Calculated properties

Q: What does HSE06 give for the N_O–Ga_i pair in beta-Ga2O3 (global-minimum configuration found for each charge state) (remark: its two charges lie on unlike sites or axes; not checked against measurements)?
A: The Fermi level above EV at which the stable charge state changes between +2 and 0, for a hydrostatic volume change of -1.5% is 4.189 eV, the ε(+2/0) − E_VBM at -2% biaxial (001) strain is 4.195 eV and the CTL (+2/0) referenced to the valence band edge at -1% strain, uniaxial loading along [100] is 4.128 eV.

Q: What does HSE06 give for Al on Mg's site next to Ga on Mg's site in MgO (Fm-3m) (in its lowest form at each charge) (remark: the pair may not be bound; not checked against measurements)?
A: The Fermi level above EV at which the stable charge state changes between +2 and 0, for a hydrostatic volume change of -1.5% is 5.414 eV, the Fermi level above EV at which the stable charge state changes between +2 and 0, for a hydrostatic volume change of +1.5% is 5.220 eV, the (+2/0) transition level above the valence band maximum under -2% biaxial (001) in-plane strain, for the lowest-energy orientation is 5.439 eV, the (+2/0) transition level above the valence band maximum under +2% biaxial (001) in-plane strain, for the lowest-energy orientation is 5.122 eV, the Fermi level above EV at which the stable charge state changes between +2 and 0, for the lowest-energy defect orientation at -1% strain under uniaxial stress along [110] is 5.313 eV and the Fermi level above EV at which the stable charge state changes between +2 and 0, for the lowest-energy defect orientation at +1% strain under uniaxial stress along [110] is 5.216 eV.

Q: What does HSE06 give for Mg on Al's site next to Ti on Al's site in wurtzite AlN (P63mc) (in its lowest form at each charge) (remark: its two charges lie on unlike sites or axes; not checked against measurements)?
A: The Fermi level above EV at which the stable charge state changes between 0 and -1, for a hydrostatic volume change of -1.5% is 4.142 eV, the Fermi level above EV at which the stable charge state changes between 0 and -1, for a hydrostatic volume change of +1.5% is 4.045 eV, the ε(0/-1) − E_VBM at -2% biaxial (001) strain is 4.421 eV, the ε(0/-1) − E_VBM at +2% biaxial (001) strain is 3.751 eV, the Fermi level above EV at which the stable charge state changes between 0 and -1, for the lowest-energy defect orientation at -1% strain under uniaxial stress along [100] is 4.152 eV and the Fermi level above EV at which the stable charge state changes between 0 and -1, for the lowest-energy defect orientation at +1% strain under uniaxial stress along [100] is 4.027 eV.

Q: What does HSE06 give for the Nb_Zr–O_i pair in monoclinic ZrO2 (global-minimum configuration found for each charge state) (remark: the supercell may bias an open shell's anisotropy; not checked against measurements)?
A: The Fermi level above EV at which the stable charge state changes between -1 and -2, for a hydrostatic volume change of -1.5% is 4.311 eV, the Fermi level above EV at which the stable charge state changes between -1 and -2, for a hydrostatic volume change of +1.5% is 4.216 eV, the ε(-1/-2) − E_VBM at -2% biaxial (001) strain is 4.425 eV, the ε(-1/-2) − E_VBM at +2% biaxial (001) strain is 4.156 eV, the CTL (-1/-2) referenced to the valence band edge at -1% strain, uniaxial loading along [100] is 4.297 eV and the CTL (-1/-2) referenced to the valence band edge at +1% strain, uniaxial loading along [100] is 4.212 eV.

Q: What does HSE06 give for the C_B–C_B pair in BN (F-43m) (global-minimum configuration found for each charge state) (remark: the pair may not be bound; not checked against measurements)?
A: The Fermi level above EV at which the stable charge state changes between +2 and +1, for a hydrostatic volume change of -1.5% is 4.069 eV, the Fermi level above EV at which the stable charge state changes between +2 and +1, for a hydrostatic volume change of +1.5% is 3.930 eV, the (+2/+1) transition level above the valence band maximum under -2% biaxial (001) in-plane strain, for the lowest-energy orientation is 4.017 eV, the (+2/+1) transition level above the valence band maximum under +2% biaxial (001) in-plane strain, for the lowest-energy orientation is 3.619 eV, the Fermi level above EV at which the stable charge state changes between +2 and +1, for the lowest-energy defect orientation at -1% strain under uniaxial stress along [110] is 3.915 eV and the Fermi level above EV at which the stable charge state changes between +2 and +1, for the lowest-energy defect orientation at +1% strain under uniaxial stress along [110] is 3.821 eV.

Task: estimate the HSE06 result for In on Hf's site next to interstitial Cu in monoclinic HfO2 (P21/c) (in its lowest form at each charge) (remark: the supercell may bias an open shell's anisotropy; not checked against measurements).
Answer: Fermi level above EV at which the stable charge state changes between +1 and 0, for a hydrostatic volume change of -1.5% 2.821 eV, Fermi level above EV at which the stable charge state changes between +1 and 0, for a hydrostatic volume change of +1.5% 2.834 eV, ε(+1/0) − E_VBM at -2% biaxial (001) strain 2.796 eV, ε(+1/0) − E_VBM at +2% biaxial (001) strain 2.850 eV, CTL (+1/0) referenced to the valence band edge at -1% strain, uniaxial loading along [100] 2.818 eV and CTL (+1/0) referenced to the valence band edge at +1% strain, uniaxial loading along [100] 2.838 eV

Q: What does HSE06 give for Hf on Y's site next to N on O's site in cubic Y2O3 (Ia-3) (in its lowest form at each charge) (remark: the supercell may bias an open shell's anisotropy; unreliable, as a carrier is only weakly bound; its two charges lie on unlike sites or axes; not checked against measurements)?
A: The Fermi level above EV at which the stable charge state changes between 0 and -1, for a hydrostatic volume change of -1.5% is 5.512 eV, the Fermi level above EV at which the stable charge state changes between 0 and -1, for a hydrostatic volume change of +1.5% is 5.415 eV, the (0/-1) transition level above the valence band maximum under -2% biaxial (001) in-plane strain, for the lowest-energy orientation is 5.500 eV, the (0/-1) transition level above the valence band maximum under +2% biaxial (001) in-plane strain, for the lowest-energy orientation is 5.360 eV, the Fermi level above EV at which the stable charge state changes between 0 and -1, for the lowest-energy defect orientation at -1% strain under uniaxial stress along [110] is 5.468 eV and the Fermi level above EV at which the stable charge state changes between 0 and -1, for the lowest-energy defect orientation at +1% strain under uniaxial stress along [110] is 5.455 eV.

Task: estimate the HSE06 result for the Hf_Al–Hf_Al pair in theta-Al2O3 (global-minimum configuration found for each charge state) (remark: the supercell may bias an open shell's anisotropy; not checked against measurements).
Answer: Fermi level above EV at which the stable charge state changes between +1 and 0, for a hydrostatic volume change of -1.5% 5.196 eV, Fermi level above EV at which the stable charge state changes between +1 and 0, for a hydrostatic volume change of +1.5% 5.243 eV, ε(+1/0) − E_VBM at -2% biaxial (001) strain 5.356 eV, ε(+1/0) − E_VBM at +2% biaxial (001) strain 5.097 eV, CTL (+1/0) referenced to the valence band edge at -1% strain, uniaxial loading along [100] 5.176 eV and CTL (+1/0) referenced to the valence band edge at +1% strain, uniaxial loading along [100] 5.269 eV

Task: estimate the HSE06 result for Pd_Zn in ZnO (global-minimum configuration found for each charge state) (remark: not checked against measurements).
Answer: Fermi level above EV at which the stable charge state changes between +1 and 0, for a hydrostatic volume change of -1.5% 1.155 eV, Fermi level above EV at which the stable charge state changes between +1 and 0, for a hydrostatic volume change of +1.5% 1.196 eV, ε(+1/0) − E_VBM at -2% biaxial (001) strain 1.185 eV, ε(+1/0) − E_VBM at +2% biaxial (001) strain 1.174 eV, Fermi level above EV at which the stable charge state changes between +1 and 0, for the lowest-energy defect orientation at -1% strain under uniaxial stress along [100] 1.142 eV and Fermi level above EV at which the stable charge state changes between +1 and 0, for the lowest-energy defect orientation at +1% strain under uniaxial stress along [100] 1.128 eV

Task: estimate the HSE06 result for B on Si's site next to Cl on C's site in 4H-SiC (P63mc) (in its lowest form at each charge) (remark: not checked against measurements).
Answer: Fermi level above EV at which the stable charge state changes between +1 and 0, for a hydrostatic volume change of -1.5% 2.539 eV, Fermi level above EV at which the stable charge state changes between +1 and 0, for a hydrostatic volume change of +1.5% 2.500 eV, ε(+1/0) − E_VBM at -2% biaxial (001) strain 2.498 eV, ε(+1/0) − E_VBM at +2% biaxial (001) strain 2.341 eV, Fermi level above EV at which the stable charge state changes between +1 and 0, for the lowest-energy defect orientation at -1% strain under uniaxial stress along [100] 2.471 eV and Fermi level above EV at which the stable charge state changes between +1 and 0, for the lowest-energy defect orientation at +1% strain under uniaxial stress along [100] 2.459 eV

Q: What does HSE06 give for the C_O–Y_Zr pair in ordered Hf0.5Zr0.5O2 (Pc) (ordered alloy, ground-state structure in each charge state) (remark: its two charges lie on unlike sites or axes; not checked against measurements)?
A: The Fermi level above EV at which the stable charge state changes between +1 and -1, for a hydrostatic volume change of -1.5% is 3.324 eV, the Fermi level above EV at which the stable charge state changes between +1 and -1, for a hydrostatic volume change of +1.5% is 3.319 eV, the ε(+1/-1) − E_VBM at -2% biaxial (001) strain is 3.199 eV, the ε(+1/-1) − E_VBM at +2% biaxial (001) strain is 3.479 eV, the CTL (+1/-1) referenced to the valence band edge at -1% strain, uniaxial loading along [100] is 3.343 eV and the CTL (+1/-1) referenced to the valence band edge at +1% strain, uniaxial loading along [100] is 3.293 eV.

Task: estimate the HSE06 result for the N_O–V_O pair in rhombohedral AlLaO3 (global-minimum configuration found for each charge state) (remark: rough, as the host's stress is far from linear; the supercell may bias an open shell's anisotropy; its two charges lie on unlike sites or axes; not checked against measurements).
Answer: Fermi level above EV at which the stable charge state changes between +1 and 0, for a hydrostatic volume change of -1.5% 3.742 eV, Fermi level above EV at which the stable charge state changes between +1 and 0, for a hydrostatic volume change of +1.5% 3.748 eV, ε(+1/0) − E_VBM at +2% biaxial (001) strain 3.638 eV, Fermi level above EV at which the stable charge state changes between +1 and 0, for the lowest-energy defect orientation at -1% strain under uniaxial stress along [100] 3.656 eV and Fermi level above EV at which the stable charge state changes between +1 and 0, for the lowest-energy defect orientation at +1% strain under uniaxial stress along [100] 3.724 eV

Task: estimate the HSE06 result for the S_As–V_In pair in CuAu-type In0.5Ga0.5As (ordered alloy, ground-state structure in each charge state) (remark: the spin is unsure; not checked against measurements).
Answer: Fermi level above EV at which the stable charge state changes between 0 and -1, for a hydrostatic volume change of -1.5% 0.131 eV, Fermi level above EV at which the stable charge state changes between 0 and -1, for a hydrostatic volume change of +1.5% 0.206 eV, ε(0/-1) − E_VBM at -2% biaxial (001) strain 0.036 eV, ε(0/-1) − E_VBM at +2% biaxial (001) strain 0.265 eV, Fermi level above EV at which the stable charge state changes between 0 and -1, for the lowest-energy defect orientation at -1% strain under uniaxial stress along [100], indexed on the tetragonal cell 0.084 eV and Fermi level above EV at which the stable charge state changes between 0 and -1, for the lowest-energy defect orientation at +1% strain under uniaxial stress along [100], indexed on the tetragonal cell 0.154 eV

Q: What does HSE06 give for the Ga_As–S_As pair in GaAs (global-minimum configuration found for each charge state)?
A: The Fermi level above EV at which the stable charge state changes between 0 and -1, for a hydrostatic volume change of -1.5% is 0.509 eV, the Fermi level above EV at which the stable charge state changes between 0 and -1, for a hydrostatic volume change of +1.5% is 0.500 eV, the (0/-1) transition level above the valence band maximum under -2% biaxial (001) in-plane strain, for the lowest-energy orientation is 0.495 eV, the (0/-1) transition level above the valence band maximum under +2% biaxial (001) in-plane strain, for the lowest-energy orientation is 0.397 eV, the Fermi level above EV at which the stable charge state changes between 0 and -1, for the lowest-energy defect orientation at -1% strain under uniaxial stress along [110] is 0.482 eV and the Fermi level above EV at which the stable charge state changes between 0 and -1, for the lowest-energy defect orientation at +1% strain under uniaxial stress along [110] is 0.487 eV.

Q: What does HSE06 give for F on N's site next to a vacancy of Ga in wurtzite GaN (P63mc) (in its lowest form at each charge) (remark: not checked against measurements)?
A: The Fermi level above EV at which the stable charge state changes between 0 and -1, for a hydrostatic volume change of -1.5% is 1.560 eV, the Fermi level above EV at which the stable charge state changes between 0 and -1, for a hydrostatic volume change of +1.5% is 1.562 eV, the ε(0/-1) − E_VBM at -2% biaxial (001) strain is 1.523 eV, the ε(0/-1) − E_VBM at +2% biaxial (001) strain is 1.454 eV, the Fermi level above EV at which the stable charge state changes between 0 and -1, for the lowest-energy defect orientation at -1% strain under uniaxial stress along [100] is 1.537 eV and the Fermi level above EV at which the stable charge state changes between 0 and -1, for the lowest-energy defect orientation at +1% strain under uniaxial stress along [100] is 1.539 eV.

Task: estimate the HSE06 result for Au on Si's site next to interstitial O in diamond cubic Si (Fd-3m) (in its lowest form at each charge).
Answer: Fermi level above EV at which the stable charge state changes between 0 and -1, for a hydrostatic volume change of -1.5% 0.718 eV, Fermi level above EV at which the stable charge state changes between 0 and -1, for a hydrostatic volume change of +1.5% 0.728 eV, (0/-1) transition level above the valence band maximum under -2% biaxial (001) in-plane strain, for the lowest-energy orientation 0.708 eV, (0/-1) transition level above the valence band maximum under +2% biaxial (001) in-plane strain, for the lowest-energy orientation 0.540 eV, Fermi level above EV at which the stable charge state changes between 0 and -1, for the lowest-energy defect orientation at -1% strain under uniaxial stress along [110] 0.622 eV and Fermi level above EV at which the stable charge state changes between 0 and -1, for the lowest-energy defect orientation at +1% strain under uniaxial stress along [110] 0.698 eV

Task: estimate the HSE06 result for the Mg_Sc–V_Sc pair in bixbyite Sc2O3 (global-minimum configuration found for each charge state) (remark: the spin is unsure; the supercell may bias an open shell's anisotropy; its two charges lie on unlike sites or axes; not checked against measurements).
Answer: Fermi level above EV at which the stable charge state changes between 0 and -1, for a hydrostatic volume change of -1.5% 1.393 eV, Fermi level above EV at which the stable charge state changes between 0 and -1, for a hydrostatic volume change of +1.5% 1.394 eV, (0/-1) transition level above the valence band maximum under -2% biaxial (001) in-plane strain, for the lowest-energy orientation 1.286 eV, (0/-1) transition level above the valence band maximum under +2% biaxial (001) in-plane strain, for the lowest-energy orientation 1.278 eV, Fermi level above EV at which the stable charge state changes between 0 and -1, for the lowest-energy defect orientation at -1% strain under uniaxial stress along [110] 1.373 eV and Fermi level above EV at which the stable charge state changes between 0 and -1, for the lowest-energy defect orientation at +1% strain under uniaxial stress along [110] 1.384 eV

Task: estimate the HSE06 result for Ag on Zn's site next to a vacancy of S in zinc-blende ZnS (F-43m) (in its lowest form at each charge) (remark: not checked against measurements).
Answer: Fermi level above EV at which the stable charge state changes between +1 and -1, for a hydrostatic volume change of -1.5% 1.611 eV, Fermi level above EV at which the stable charge state changes between +1 and -1, for a hydrostatic volume change of +1.5% 1.928 eV, (+1/-1) transition level above the valence band maximum under -2% biaxial (001) in-plane strain, for the lowest-energy orientation 1.544 eV, (+1/-1) transition level above the valence band maximum under +2% biaxial (001) in-plane strain, for the lowest-energy orientation 1.852 eV, Fermi level above EV at which the stable charge state changes between +1 and -1, for the lowest-energy defect orientation at -1% strain under uniaxial stress along [110] 1.692 eV and Fermi level above EV at which the stable charge state changes between +1 and -1, for the lowest-energy defect orientation at +1% strain under uniaxial stress along [110] 1.796 eV

Q: What does HSE06 give for In on Ge's site next to a vacancy of Ge in diamond-cubic Ge (Fd-3m) (in its lowest form at each charge) (remark: the spin is unsure)?
A: The Fermi level above EV at which the stable charge state changes between -1 and -2, for a hydrostatic volume change of -1.5% is 0.437 eV, the Fermi level above EV at which the stable charge state changes between -1 and -2, for a hydrostatic volume change of +1.5% is 0.416 eV, the (-1/-2) transition level above the valence band maximum under -2% biaxial (001) in-plane strain, for the lowest-energy orientation is 0.289 eV, the (-1/-2) transition level above the valence band maximum under +2% biaxial (001) in-plane strain, for the lowest-energy orientation is 0.205 eV, the Fermi level above EV at which the stable charge state changes between -1 and -2, for the lowest-energy defect orientation at -1% strain under uniaxial stress along [110] is 0.342 eV and the Fermi level above EV at which the stable charge state changes between -1 and -2, for the lowest-energy defect orientation at +1% strain under uniaxial stress along [110] is 0.343 eV.

Q: What does HSE06 give for the N_O–N_O pair in Si2N2O (Cmc2_1) (global-minimum configuration found for each charge state) (remark: the supercell may bias an open shell's anisotropy; not checked against measurements)?
A: The Fermi level above EV at which the stable charge state changes between +1 and 0, for a hydrostatic volume change of -1.5% is 1.795 eV, the Fermi level above EV at which the stable charge state changes between +1 and 0, for a hydrostatic volume change of +1.5% is 1.769 eV, the ε(+1/0) − E_VBM at -2% biaxial (001) strain is 1.892 eV, the ε(+1/0) − E_VBM at +2% biaxial (001) strain is 1.785 eV, the CTL (+1/0) referenced to the valence band edge at -1% strain, uniaxial loading along [100] is 1.812 eV and the CTL (+1/0) referenced to the valence band edge at +1% strain, uniaxial loading along [100] is 1.740 eV.

Task: estimate the HSE06 result for the C_O–Mg_Si pair in alpha-quartz SiO2 (P3_221) (global-minimum configuration found for each charge state) (remark: depends on the cell's size; the spin is unsure; the supercell may bias an open shell's anisotropy; not checked against measurements).
Answer: Fermi level above EV at which the stable charge state changes between +1 and 0, for a hydrostatic volume change of -1.5% 4.334 eV, Fermi level above EV at which the stable charge state changes between +1 and 0, for a hydrostatic volume change of +1.5% 4.135 eV, ε(+1/0) − E_VBM at -2% biaxial (001) strain 4.301 eV, Fermi level above EV at which the stable charge state changes between +1 and 0, for the lowest-energy defect orientation at -1% strain under uniaxial stress along [100] 4.250 eV and Fermi level above EV at which the stable charge state changes between +1 and 0, for the lowest-energy defect orientation at +1% strain under uniaxial stress along [100] 4.150 eV

Task: estimate the HSE06 result for Mo on In's site next to interstitial F in bixbyite In2O3 (Ia-3) (in its lowest form at each charge) (remark: the supercell may bias an open shell's anisotropy; not checked against measurements).
Answer: Fermi level above EV at which the stable charge state changes between +1 and 0, for a hydrostatic volume change of -1.5% 2.558 eV, (+1/0) transition level above the valence band maximum under -2% biaxial (001) in-plane strain, for the lowest-energy orientation 2.548 eV, Fermi level above EV at which the stable charge state changes between +1 and 0, for the lowest-energy defect orientation at -1% strain under uniaxial stress along [110] 2.555 eV and Fermi level above EV at which the stable charge state changes between +1 and 0, for the lowest-energy defect orientation at +1% strain under uniaxial stress along [110] 2.573 eV

Q: What does HSE06 give for F_Te in CdTe (global-minimum configuration found for each charge state) (remark: not checked against measurements)?
A: The Fermi level above EV at which the stable charge state changes between +1 and -1, for a hydrostatic volume change of -1.5% is 1.396 eV, the (+1/-1) transition level above the valence band maximum under -2% biaxial (001) in-plane strain, for the lowest-energy orientation is 1.304 eV, the Fermi level above EV at which the stable charge state changes between +1 and -1, for the lowest-energy defect orientation at -1% strain under uniaxial stress along [110] is 1.414 eV and the Fermi level above EV at which the stable charge state changes between +1 and -1, for the lowest-energy defect orientation at +1% strain under uniaxial stress along [110] is 1.465 eV.